Compound  Symmetry  Method  Result
Mg2K2SbAs  P4mm, tetragonal  r2SCAN+rVV10  unsigned quadrupole coupling constant (QCC) of Sb 72.3 MHz; max. NQR freq. (Sb) 21.7 MHz; Vzz at the As nucleus -1.42 ×10²¹ V/m²; EFG asymmetry parameter η at the As site 0.00; unsigned quadrupole coupling constant (QCC) of As 10.7 MHz; max. NQR freq. (As) 5.35 MHz
Al2CuZr5  Pbam, orthorhombic  DFT-r2SCAN  unsigned quadrupole coupling constant (QCC) of Al 3.69 MHz; max. NQR freq. (Al) 1.11 MHz
NaAuS2O8  P21/c, monoclinic  DFT-r2SCAN  unsigned quadrupole coupling constant (QCC) of S 9.46 MHz; max. NQR freq. (S) 5.03 MHz
Sn2Al3AgY3  P-62m, hexagonal  DFT-r2SCAN  unsigned quadrupole coupling constant (QCC) of Al 3.47 MHz; max. NQR freq. (Al) 0.951 MHz; Vzz at the Sn nucleus -14.6 ×10²¹ V/m²; EFG asymmetry parameter η at the Sn site 0.00
Li2SrSiO4  P3121  DFT-r2SCAN  unsigned quadrupole coupling constant (QCC) of Sr 44.5 MHz; max. NQR freq. (Sr) 6.93 MHz; Vzz at the Si nucleus 0.90 ×10²¹ V/m²; EFG asymmetry parameter η at the Si site 0.62
V2RuBaO8  C2/m, monoclinic  DFT-r2SCAN  unsigned quadrupole coupling constant (QCC) of Ru 182 MHz; max. NQR freq. (Ru) 54.1 MHz; Vzz at the V nucleus 1.41 ×10²¹ V/m²; EFG asymmetry parameter η at the V site 0.11; unsigned quadrupole coupling constant (QCC) of V 1.78 MHz; max. NQR freq. (V) 0.380 MHz
RuNi5V2  Pbam, orthorhombic  DFT-r2SCAN  unsigned quadrupole coupling constant (QCC) of Ru 74.9 MHz; max. NQR freq. (Ru) 22.4 MHz
NiCu2RbCl8  P-3, trigonal  r2SCAN+U+rVV10  unsigned quadrupole coupling constant (QCC) of Cu 107 MHz; max. NQR freq. (Cu) 53.5 MHz; Vzz at the Ni nucleus -0.39 ×10²¹ V/m²; EFG asymmetry parameter η at the Ni site 0.00; unsigned quadrupole coupling constant (QCC) of Ni 1.54 MHz; max. NQR freq. (Ni) 0.772 MHz
CrSrRbF6  Imma, orthorhombic  r2SCAN+U  unsigned quadrupole coupling constant (QCC) of Sr 61.9 MHz; max. NQR freq. (Sr) 9.82 MHz; Vzz at the Cr nucleus 6.44 ×10²¹ V/m²; EFG asymmetry parameter η at the Cr site 0.01; unsigned quadrupole coupling constant (QCC) of Cr 23.3 MHz; max. NQR freq. (Cr) 11.7 MHz
ZnAgRhLa2  P21/m, monoclinic  DFT-r2SCAN  unsigned quadrupole coupling constant (QCC) of Zn 15.4 MHz; max. NQR freq. (Zn) 4.62 MHz
sodium bromate (NaBrO3)  P213, cubic  DFT-r2SCAN  unsigned quadrupole coupling constant (QCC) of Br 353 MHz; max. NQR freq. (Br) 176 MHz; Vzz at the O nucleus 19.0 ×10²¹ V/m²; EFG asymmetry parameter η at the O site 0.05; unsigned quadrupole coupling constant (QCC) of O 11.8 MHz; max. NQR freq. (O) 3.53 MHz
SrPdAgGe2  I-4m2  DFT-r2SCAN  unsigned quadrupole coupling constant (QCC) of Pd 36.2 MHz; max. NQR freq. (Pd) 10.9 MHz; Vzz at the Ag nucleus 2.62 ×10²¹ V/m²; EFG asymmetry parameter η at the Ag site 0.00; Vzz at the Ge nucleus 5.40 ×10²¹ V/m²; EFG asymmetry parameter η at the Ge site 0.04